Calculated properties

PtNO2F6 (space group Cmmm), +1.6% uniaxial strain along [010] by r²SCAN+D3(BJ) -> cell length a 6.517 Å, b-axis length 6.987 Å, unit cell dimension c 5.497 Å, ρ_calc 4.711 g/cm3, ⟨dNN⟩ 1.673 Å, distance from fluorine to the closest atom in its first coordination shell 1.897 Å